Simulation summary

gaseous Ga2(tmeda)(Me)6, from the crystal with space group P21/c, 2 formula units per primitive cell | rev-vdW-DF2 | smallest harmonic vibrational wavenumber ν̃_min 11 cm⁻¹
gaseous GaC9F6H16NO2, the monomer of Ga2(C7H10F6NO2)2(Me)4 (C7H10F6NO2 has SMILES COCCNCC([O-])(C(F)(F)F)C(F)(F)F), from the crystal with space group P21/c, 2 formula units per primitive cell, hypothetical packing copied from the In analogue | rev-vdW-DF2 (remark: the molecule's bonds changed as the crystal relaxed, so its structure may be wrong) | smallest harmonic vibrational wavenumber ν̃_min 24 cm⁻¹
gaseous AlC8H22N3, the monomer of Al2(NHtBu)2(NMe2)4, from the crystal with space group P21/c, 2 formula units per primitive cell | rev-vdW-DF2 | smallest harmonic vibrational wavenumber ν̃_min 39 cm⁻¹
gaseous ZnC7H15NS2, the monomer of Zn2(S2CNEt2)2(Et)2, from the crystal with space group P21/c, 2 formula units per primitive cell | rev-vdW-DF2 | smallest harmonic vibrational wavenumber ν̃_min 17 cm⁻¹